PBEsol run on Pd5Pt6Co (Cmmm) finished: net magnetic moment μ = 0.38 Bohr magnetons per atom
PBEsol+DMFT run on MoCuSr3O6 (C2/c) finished: largest persistent d-electron local moment in the paramagnet = 0.843 μB, maximum equal-time d-shell moment = 1.653 μB
r²SCAN run on Cr2MoGe (Ama2), at 6 GPa finished: density of electronic states g(E) within roughly 0.2 eV on either side of the Fermi level = 0.646 states/eV per atom
optB88-vdW run on CsKNH5 (Cm) finished: calculated direct band gap = 3.469 eV
SCAN+rVV10 run on BiAu (Pmma) finished: volume per atom = 24.1 Å³ per atom
PBEsol run on SrCaNb2O6 (I-42m) finished: volume per atom = 12.6 Å³ per atom
PBEsol run on In4Al3As4Bi3 (R3m) finished: volume per atom = 29.7 Å³ per atom
LAK run on Bi2FeCaO6 (R3) finished: largest on-site spin moment = 1.766 μB
HSE06 run on CuInNiSn2 (P3m1) finished: calculated VBM–CBM gap = 0.00 eV
r²SCAN run on chalcopyrite GaAgS2 (I-42d), +2.4% biaxial strain in the (100) plane finished: c-axis length = 10.65 Å, ρ = 4.601 g/cc, mean distance to the closest neighbouring atom = 2.362 Å, minimum first-shell coordination distance d_min of S = 2.295 Å, maximum first-shell S–neighbour separation r_max = 2.572 Å, ε⊥ (normal to the (100) plane) = -3.221 %; vs measured: unstrained GaAgS2 (chalcopyrite, I-42d): a = 5.755, c = 10.28 Å (298 K), density = 4.72 g/cm³ (X-ray)
HSE06 run on Sn2NiPd (P4mm) finished: density of electronic states g(E) within roughly 0.2 eV on either side of the Fermi level = 0.259 states/eV per atom, mean Fermi velocity ⟨vF⟩ = 9.018 10⁵ m/s
r²SCAN run on Fe5Nb4Sc (P4/mmm), +1.2% uniaxial strain along [100] finished: net magnetic moment μ = 0.37 Bohr magnetons per atom
vdW-DF3-opt2 run on Sc4RhNi2Ga (R-3m), on the lattice of Sc4RhPd2Ga finished: density of electronic states g(E) within roughly 0.2 eV on either side of the Fermi level = 0.669 states/eV per atom
r2SCAN+D3(BJ) run on PbCa2Cl6 (P-31m), P-31m order with 33% unlike pairs finished: E_rel (reference: P-31m ordering, 67% unlike pairs) = 3.553 meV atom⁻¹
r2SCAN+SOC run on WV2Si6 (C222), -2% uniaxial strain along [001] finished: density of electronic states g(E) within roughly 0.2 eV on either side of the Fermi level = 0.369 states/eV per atom, uniaxial stress (tension positive) = -9.442 GPa
PBEsol run on Hg2Mn2SeTe3 (Cm) (remark: doubtful: it relaxed to a cell whose proportions differ from the given one's by over 8%) finished: E_f = -0.04 eV per atom